Simulation summary

PBEsol ΔSCF on r²SCAN+rVV10 geometries gives an In atom (in C4H10In; bonded to 2 C, and to 2 O of the surface) of reacted InEt3 (split into C4H10In (on O) and C2H5 (on In)) on bare amorphous InGaZnO4 (coverage 0.86 per nm²) (remark: not checked against measurements; one small patch, and a learned potential made the glass; other products may be lower) a core-level In 3d5/2 binding-energy shift (relative to In bonded to 3 C in gaseous InEt3) of -0.08 eV.